Calculated properties

Calculations on Hf vacancy diffusion in hafnium nitride (space group Fm-3m) (self-diffusion, rich limits set by the pure elements or spontaneous vacancies, ignoring other compounds) with optB86b-vdW on r2SCAN geometries (remark: the same calculation in r2SCAN missed its lab check; diffusion in real samples may be far faster) yield a Hf-rich activation energy for diffusion via equilibrium vacancies of 6.43 eV and a N-rich activation energy for diffusion via equilibrium vacancies of 4.77 eV.

With r²SCAN, we obtain for vacancy-mediated Ru diffusion in titanium disilicide (space group Fddd) (on Ti's site, paired with a vacancy of Ti, axes a < b < c, rich limits set by the pure elements or spontaneous vacancies, ignoring other compounds) (remark: this method missed its lab check; an upper bound; diffusion in real samples may be far faster) a Ti-rich activation energy for diffusion via equilibrium vacancies of 8.03 eV and a Si-rich activation energy for diffusion via equilibrium vacancies of 6.44 eV.

With PBEsol on r2SCAN geometries, we obtain for vacancy-mediated W diffusion in nickel monoaluminide (space group Pm-3m) (on Ni's site, paired with a vacancy of Ni, rich limits set by the pure elements or spontaneous vacancies, ignoring other compounds) (remark: the same calculation in r2SCAN missed its lab check; an upper bound; diffusion in real samples may be far faster) a Ni-rich activation energy for diffusion via equilibrium vacancies of 3.68 eV and an Al-rich activation energy for diffusion via equilibrium vacancies of 2.57 eV.